Calculations on the complex formed by lanthanum replacing hafnium and a fluorine interstitial defect in monoclinic HfO2 with hybrid DFT (HSE06) (remark: the host may rearrange around La_Hf–F_i(0); the host may rearrange around F_i(0); F_i can rearrange into a lower defect) yield an association energy (isolated defects minus complex) for neutral defects of 2.40 eV.
With hybrid DFT (HSE06), we obtain for the (001) surface of K2NaCo(CN)6 [P21/c] (ending in N over K and C, from the bulk band edges) a VBM depth below vacuum of 8.17 eV.
Calculations on Ba2ZnO2F2(001) surface [I4/mmm] (F-terminated, with Ba beneath) with DFT (r2SCAN) yield a surface energy per unit area of 0.33 J/m2.
Calculations on a (001)-oriented surface of Na(H3PO4)(HSO4) [P21] (H-terminated, with O, O and P beneath) with r2SCAN+rVV10 yield a Δz of surface H (positive away from the slab center) of -0.19 Å.